formula & case & method & remark & newly formed Mo-H bond length in the product [Å] \\
\hline
TiN(111), with a full layer of O in the places of the next N, and H on one O in three, carrying the product of O-H* + MoF6 → O-MoF5* + HF & reaction MoF5* + H2 → MoHF4* + HF, 0.93 nm² cell & r2SCAN+rVV10 & - & 1.67 \\
amorphous Si3N4 with 4.3 NH2 and 4.3 NH per nm², carrying the product of N-H* + MoO2(acac)2 → N-MoO2(acac)* + Hacac & reaction MoO2(acac)* + H2 → MoHO2* + Hacac, 2.33 nm² cell & r2SCAN+rVV10 & its edge-sharing tetrahedra may be unusually reactive; one patch of a glass that a learned potential made; the precursor's own reaction is doubtful; the reference surface relaxed to a lower form; the slab has a lower form & 1.73 \\
methylated amorphous SiO2 (a model of SiOCH), with 2.8 Si-CH3 and 1.4 OH per nm², carrying the product of O-H* + Mo(PhEt)2 → O-Mo(PhEt)(PhEt·H)* & reaction Mo(PhEt)(PhEt·H)* + H2 → MoH(PhEt)* + PhEt·H2, lateral cell area: 1.45 nm² & r2SCAN+rVV10 & one patch of a glass that a learned potential made; the precursor's own reaction is doubtful; the slab may have a lower form & 1.70 \\
amorphous TiO2 surface with 4.1 OH per nm², after Mo(cht)(CO)3 adsorption via H transfer from O-H* to cht, giving O-Mo(CO)3(cht·H)* & reaction Mo(CO)3(cht·H)* + H2 → Mo(CO)2(cht·H)(H2)* + CO, 1.46 nm² cell & r2SCAN+rVV10 & one patch of a glass that a learned potential made & 1.95 \\
AlN(0001), with NH2 on three in four of the top Al atoms and NH3 on the rest, carrying the product of N-H* + MoO2(acac)2 → N-MoO(OH)(acac)2* & reaction MoO(OH)(acac)2* + H2 → MoHO(acac)2* + H2O, lateral cell area: 1.00 nm² & r2SCAN+rVV10 & the polar slab has an unscreened field; the precursor's own reaction is doubtful; the reference surface relaxed to a lower form & 1.72 \\